HSE06 gives CuAu-ordered AgInSe2 a theoretical band gap of 0.73 eV. When AgInSe2 (chalcopyrite, I-42d) is measured, the band gap is 1.24 eV (direct).
HSE06+D3(BJ) gives TiPt2SSe5 (space group Cm) a theoretical smallest direct gap of 1.137 eV.